Calculations on the elementary step CHCHCHCHCHCO* + * → CCHCHCHCHCO* + H* on Rh(111) with harmonic transition-state theory on RPBE//rev-vdW-DF2 yield a lg(k_fwd/s⁻¹) at 200 °C of 10.2, a lg(k_fwd/s⁻¹) at 300 °C of 10.8, a lg(k_fwd/s⁻¹) at 400 °C of 11.1 and a log10 kb (s⁻¹ per site, unit coverages) at 300 °C of 8.1. Calculations on the reaction AlCl* → Al* + Cl* on Mo(321) with harmonic transition-state theory on RPBE//rev-vdW-DF2 yield a lg(k_fwd/s⁻¹) at 200 °C of 11.6, a lg(k_fwd/s⁻¹) at 300 °C of 11.8, a lg(k_fwd/s⁻¹) at 400 °C of 11.9, a log10 kb (s⁻¹ per site, unit coverages) at 300 °C of 7.3 and a log10 of the reaction probability per gas-surface collision at 300 °C of 0.0. Calculations on the reaction NHN* → NH* + N* on Ru(0001) with harmonic transition-state theory on rev-vdW-DF2 (remark: this method missed its lab check on barriers) yield a lg(k_fwd/s⁻¹) at 200 °C of 7.1, a lg(k_fwd/s⁻¹) at 300 °C of 8.2, a lg(k_fwd/s⁻¹) at 400 °C of 9.0 and a log10 kb (s⁻¹ per site, unit coverages) at 300 °C of -11.6.